Simulation summary

Crystal; Symmetry; Theory; Result
Ag12Au6Al; R-3; DFT (r2SCAN); "4d orbital population per Ag atom (occupied states) 9.9; normalized first moment of the occupied Ag 4d projected density of states about E_F -4.59 eV; 5d orbital population per Au atom (occupied states) 9.8; normalized first moment of the occupied Au 5d projected density of states about E_F -4.57 eV; 3p orbital population per Al atom (occupied states) 2.7; normalized first moment of the occupied Al 3p projected density of states about E_F -4.30 eV"
Ni5Pr; P6/mmm, no. 191; DFT (r2SCAN); "hyperbolic window width 0.00 eV; absorptive part ε_2 of the interband dielectric function averaged from 800 to 2500 nm 45"
C4H5EuN2O7S; P21/c; r2SCAN+rVV10; formation energy from the elements -1.1 eV/atom
EuCa2SbBr3; P4/mmm, no. 123; hybrid DFT (HSE06); computed bandgap 1.6 eV
bismuth phosphate (BiPO4); I4_1/amd, no. 141; DFT (r2SCAN); "electric field gradient V_zz at Bi -16.6 ×10²¹ V/m²; η of the EFG at Bi 0.00; size of the Bi NMR quadrupolar coupling C_Q 169 MHz; frequency of the uppermost Bi NQR line 28.2 MHz; electric field gradient V_zz at P -1.25 ×10²¹ V/m²; η of the EFG at P 0.00"
Cu5Ba2F14; C2/c, no. 15; DFT (r2SCAN); energy offset ΔE to the next same-spin valence band 0.11 eV
Ni21Er2B6; Fm-3m, no. 225; DFT (r2SCAN); "shear modulus μ 85.8 GPa; tensile modulus 228 GPa; Poisson's ratio σ 0.33; density 9.23 g/cc; bulk modulus (K) 221 GPa; universal anisotropy index A^U 0.02"
Ag2P3O9; P6_3/mcm, no. 193; DFT (r2SCAN); "4d orbital population per Ag atom (occupied states) 9.6; normalized first moment of the occupied Ag 4d projected density of states about E_F -1.81 eV; 3p orbital population per P atom (occupied states) 1.1; normalized first moment of the occupied P 3p projected density of states about E_F -7.04 eV; 2p orbital population per O atom (occupied states) 5.0; normalized first moment of the occupied O 2p projected density of states about E_F -4.30 eV"
NpSrBa2O6; P2_1/c, no. 14; r2SCAN+U; "electric field gradient V_zz at Ba -7.92 ×10²¹ V/m²; η of the EFG at Ba 0.02; size of the Ba NMR quadrupolar coupling C_Q 45.2 MHz; frequency of the uppermost Ba NQR line 22.6 MHz; electric field gradient V_zz at Sr 1.58 ×10²¹ V/m²; η of the EFG at Sr 0.29"
InPt2Y; P6_3/mmc, no. 194; DFT (r2SCAN); "L* 76; CIE 1976 a* coordinate 1; yellowness (b*) 6; C* (CIELAB color) 6"
BeB2H8; C2/c, no. 15; r2SCAN+rVV10; energy separation between the two highest valence bands 0.01 eV
NbFe2Ge; Fm-3m, no. 225; DFT (r2SCAN); "nearest-neighbour bond length d(Fe–Ge) 2.58 Å; nearest-neighbour bond length d(Fe–Nb) 2.58 Å"